Calculated properties

| Compound | Case | Functional | Remark | Correlation energy U [eV] |
|---|---|---|---|---|
| O-O dimer formed by self-trapped holes (peroxide, defect charge +2) in a-InGaZnO4 prepared at a cooling rate of 3 K/ps | on atoms within a few Å of an O site at the top of the valence band, originally bonded to Ga at 1.86 Å, Zn at 2.01 Å, Ga at 2.08 Å, Zn at 2.16 Å | DFT-HSE06 | a learned potential made the glass; not checked against measurements, and a related check on crystals missed; a single hole may be bound too weakly; one site in one model; includes a lasting rearrangement of the glass | -0.29 |